{"formula": "CuRuSrZn", "sg": "R3m", "xc": "HSE06 hybrid DFT", "remark": "without LO-TO splitting", "maximum zone-center phonon frequency (no LO-TO splitting) [cm-1]": 236}
{"formula": "Co3Ni2PdPt2", "sg": "Pmmm", "xc": "DFT (PBEsol)", "D_calc [g cm⁻³]": 13.41, "average nearest-neighbour interatomic distance [Å]": 2.539, "a-axis length [Å]": 3.629, "b-axis length [Å]": 3.667, "c [Å]": 7.360, "avg. NN distance at the Co site (12 neighbors) [Å]": 2.574}
{"formula": "IrRu4Ag", "sg": "P3m1", "xc": "DFT (PBEsol)", "heat of formation [eV per atom]": 0.12}
{"formula": "AsBi3Ga3In", "sg": "Amm2", "xc": "PET-OMat-S (machine-learned potential)", "V/N [A^3/atom]": 32.6}
{"formula": "YCrCo6", "sg": "P4/mmm", "xc": "DFT-LDA", "remark": "doubtful", "heat of formation [eV per atom]": 0.04}
{"formula": "InO3Si", "sg": "P-31m", "xc": "LAK", "V/N [A^3/atom]": 13.7}
{"formula": "GaLa2Te", "sg": "Cmcm", "xc": "PET-MAD-S 1.6 (machine-learned potential)", "heat of formation [eV per atom]": -1.26}
{"formula": "Al3Ni2Pt", "sg": "P4/mmm", "xc": "PET-OMat-S (machine-learned potential)", "V/N [A^3/atom]": 12.9}
{"formula": "Fe2PdTe4", "sg": "C2/m", "xc": "PBEsol+DMFT", "long-time d-shell moment in the paramagnet (maximum over sites) [Bohr magnetons]": 0.850, "maximum instantaneous local moment of a d shell [Bohr magnetons]": 1.869, "quasiparticle mass enhancement": 1.828}
{"formula": "CdTe", "sg": "P6_422", "xc": "Stillinger-Weber (force field)", "stiffness matrix element C44 [GPa]": 5.79, "Poisson's ratio νH in the Hill approximation": 0.410, "polycrystalline longitudinal sound velocity [km/s]": 3.013, "polycrystalline transverse sound velocity [km/s]": 1.175, "ΘD (elastic) [K]": 124.8, "observed": "CdTe (cubic, F-43m): Debye temperature 160 K; CdTe (zincblende, F-43m): Poisson's ratio 0.41, longitudinal speed of sound 3.4 km/s (300 K), transverse speed of sound 1.7 km/s (300 K)"}
{"formula": "Cr2Hf2N7Ti3", "sg": "R3m", "xc": "DFT (PBEsol)", "density of states within about 0.4 eV of the Fermi energy [states/eV per atom]": 0.360, "spin polarisation of the electronic states near the Fermi level [%]": -9.31, "maximum spin magnetic moment on a single atom [Bohr magnetons]": 2.000}
{"formula": "Cu4Hf2SSe5", "sg": "Pm", "xc": "DFT (PBEsol)", "heat of formation [eV per atom]": -0.74}
{"formula": "Li4SSe3Te4Y4", "sg": "Pm", "xc": "SG4", "remark": "doubtful", "average electron effective mass [m₀]": 0.84}
{"formula": "TiAgPtAl", "sg": "I-4m2", "case": "on the lattice of TiCoPtAl", "xc": "DFT (PBEsol)", "density of states within about 0.2 eV of the Fermi energy [states/eV per atom]": 0.401, "average Fermi velocity [10⁵ m/s]": 2.383}
{"formula": "Br4Cl2Ge3", "sg": "P-3m1", "case": "under biaxial strain of +2.4% in the (0001) plane", "xc": "HSE06 hybrid DFT", "computed band gap [eV]": 3.01}
{"formula": "spinel ZnGa2O4", "sg": "Fd-3m", "case": "+1.6% uniaxial strain along [001], other dimensions held", "xc": "PBEsol+U", "remark": "doubtful", "hole eff. mass (directional harmonic avg.) [m₀]": 1.703}